DFT results

silicon carbide (SiC) (P6_3mc), Cl_C at the C core of the vacancy-type Frank partial dislocation, polytype 4H, Burgers vector b = 1/4[0001], line sense ⟨11-20⟩, fault lying in (0001), best core structure located, defects 12.3 Å apart along the core / dielectric-dependent r2SCAN hybrid on r2SCAN geometries (remark: the same calculation in r2SCAN missed its lab check in Si) / binding energy to the dislocation (positive if they attract, Fermi level at mid-gap, charge 0 at the core and +3 in the bulk): 3.58 eV
Ta (Im-3m), Mo on Ta's site at the 1/2⟨111⟩ screw dislocation, Burgers vector 1/2⟨111⟩, line along ⟨111⟩, one defect per 8.5 Å of line / RPBE on PBEsol geometries (remark: the same calculation in r2SCAN missed its lab check; only the best place tried, as it's hardly bound or is repelled) / binding energy to the dislocation (positive if they attract): 0.00 eV
aluminum antimonide (AlSb) (F-43m), substitutional Ga on the Al site at the Sb-core 30° Shockley partial, Burgers vector 1/6⟨112⟩, line along ⟨110⟩, glide plane (111), core structure: glide set, with its core atoms paired along the line, one defect per 17.5 Å of line / HSE06 on r2SCAN geometries (remark: the same calculation in r2SCAN missed its lab check in Si) / binding energy to the dislocation (positive if they attract, charge 0): 0.02 eV
silicon (Si) (Fd-3m), Ga interstitial at the 90° Shockley partial dislocation, Burgers vector 1/6⟨112⟩, line along ⟨110⟩, glide plane (111), core structure: glide set, with the double-period reconstruction, one defect per 15.4 Å of line / HSE06 on r2SCAN geometries (remark: the same calculation in r2SCAN missed its lab check) / binding energy to the dislocation (positive if they attract, charge +1): 1.36 eV